At the r²SCAN on r²SCAN+rVV10 geometries level, a C atom (bonded to 3 H and C) of intact adsorbed acetic acid on hydroxylated monoclinic HfO$_2$(001) surface (7.6 bridging OH/nm²) (adsorbed at an areal density of 0.95/nm²) (remark: at best metastable, as a reacted form is lower) shows a ground-state Bader charge of C of -0.04 e, a q$_{Bader}$(C) with the core hole (hole charge included) of -1.11 e and an extra electrons in the adsorbate's Bader volumes with the core hole relative to the ground state (overestimate of charge transfer) of 0.10.